DFT results

rev-vdW-DF2 predicts that Ir(CH2CHCH2)3 adsorbed on O-precovered Ir(111) with 7.4 O atoms per nm² (periodic surface cell of 1.61 square nanometres) has a smallest bond length between C of the adsorbate and Ir of the surface of 2.18 angstrom, a maximum Ir-C bond length within the adsorbate of 2.46 angstrom, a maximum C-C bond length within the adsorbate of 1.47 angstrom and an intramolecular C–H bond length of the adsorbed species of 1.15 angstrom.